Within harmonic transition-state theory on r²SCAN+rVV10//rev-vdW-DF2, the reaction Al(CH3)3* → Al(CH3)2* + CH3* on Al-terminated γ-TiAl(110) precovered with 17.5 Al per nm² (cell cross-section 1.37 nm^2) (remark: the same calculation in rev-vdW-DF2 missed its lab check on clean surfaces' barriers; the slab's lower magnetic state isn't used) is found to have a log₁₀ of the surface reaction probability per collision from the gas phase at 300 °C of 0.0.

bulk GaN (P63mc) in which yttrium occupies 2.78% of the gallium positions (impurity density 1.2×10²¹ cm⁻³) (regularly spaced neutral dopants, constrained to the pristine r2SCAN cell, no SO coupling) was studied in HSE06 on r²SCAN geometries (remark: not checked against measurements), where its change in VBM energy due to doping, with the host atom cores as reference equals -0.048 eV, its band-unfolding weight of the VBM state equals 97 %, its projection of the VBM state onto Y equals 1.0 %, its conduction-band shift ΔE_c relative to the undoped crystal, aligned at the host cores equals 0.038 eV, its conduction-band-edge spectral weight after doping equals 97 % and its fraction of the conduction band edge state on yttrium equals 1.1 %.

Within HSE06, Hf on Si's site next to Si on N's site in beta-Si3N4 in P63/m (charge -2, spin 1/2, on the N site with 3 Si at a mean 1.74 Å, about C1 symmetry, nucleus: N with 3 Si at 1.74 to 1.75 Å, 2.79 Å from the atom with the most spin) is found to have a local p-channel spin population (PAW-sphere projection) of 0.025 electrons.

Cd on Hf's site in HfO2 in P42/nmc was studied in r²SCAN with HSE06 band edges, where its zero-phonon line for electron capture in charge state 0 equals 4.45 eV, its relaxation energy for electron capture in charge state 0 equals 3.61 eV, its mean phonon energy of the q → q − 1 electron-capture transition with q = 0 equals 75 meV and its classical ΔE_b for nonradiative electron capture at charge 0 equals 0.05 eV.

Within HSE06, wurtzite GaN with Sr on 25% of the cation sites and Ti on 25% of the cation sites (stress-free, one quasi-random Ga24Sr12Ti12N48 cell) (remark: not checked against measurements) is found to have a v_L along c at constant D of 6.43 km s⁻¹.

the aqueous cleavage of the Si-N bond of SiCl(OH)2-NHSiH3 (a cluster model of nitride with leftover Cl) by HF with HCl (3 further explicit waters, etchant at 1 mol/L, its parts already together, associative path) was studied in LC-ωPBE-D3(BJ)/SMD//B3LYP-D4 (remark: this method missed its lab check; the change with temperature is unreliable; ωB97M-V's Si-N barriers are far below those from measured etch rates), where its log₁₀(k_TST/s⁻¹) per bond (80 °C, [preassociated etchant] = 1 M) equals 4.8.

a substrate-free ZrO2 film with a thickness of 6 cation layers, cut parallel to the (001) plane of the polar Pca21 crystal (polar c axis, 1×2 cell, 2 OH⁻ on the P+ face, 2 H⁺ on the P− face and 1 Hf_Zr per 53 Å², Hf in the P+ surface cation layer) was studied in r²SCAN on r²SCAN+rVV10 geometries (remark: the same calculation in r2SCAN+rVV10 missed its lab check), where its segregation energy from the film's middle (negative if favorable) equals 0.018 eV per Hf.

Carbon at the oxygen position (C_{O}) in hexagonal lanthanum sesquioxide in P-3m1 (total spin moment of 1 μB in the +1 charge state and 2 μB in the 0 charge state, with a metastable structure in the +1 charge state) was studied in r²SCAN (remark: one charge is never the lowest (negative U); a lower electronic state was found; such energies were too low in their lab check), where its E_em^vert (e⁻ capture, initial q = +1) equals 2.31 eV and its E_opt (vertical), electron photoionization to the conduction band from charge 0 equals 3.69 eV.